Calculations on CO₄Si [P2₁, monoclinic] (ε_biax = +0.8% in the (010) plane) with r2SCAN yield an energy relative to the unstrained cell of 0.441 meV/atom and a mean in-plane stress, positive in tension of 1.428 GPa.

Calculations on N₂SiZn [R3m, rhombohedral] (-1.5% uniaxial deformation along [112̄0]) with PET-OMAD-S (machine-learned potential) (remark: without LO-TO splitting) yield a highest zone-center phonon of 1002 cm⁻¹.

With LDA, we obtain for ordered Ta₀.₅Nb₀.₅As₀.₅P₀.₅ [Imm2, orthorhombic] (ε_biax = +0.5% in the (100) plane) an energy relative to the unstrained cell of 0.757 meV/atom and a mean in-plane stress, positive in tension of 1.616 GPa.

With PBEsol, we obtain for ordered W₀.₆Mo₀.₄C [Cm, monoclinic] (ε_biax = +0.75% in the (100) plane) a density of states within about 0.2 eV of the Fermi level of 0.177 states/eV per atom, an energy relative to the unstrained cell of 2.854 meV/atom and a mean in-plane stress, positive in tension of 6.162 GPa.